First-principles data

When NiCoSe2 (space group P-3m1) is calculated with DFT-PBE, the cell volume per atom is 15.1 Å³/atom.